Computed values

PBEsol on HSE06 geometries run on m-HfO₂, barium–niobium complex (Ba_Hf–Nb_Hf), charge -2, spin 1/2, about C1 symmetry, nucleus: Nb with 7 O at 1.92 to 2.38 Å, part of the defect and with the most spin (remark: not checked against measurements) finished: CQ(⁹³Nb) = -93.0 MHz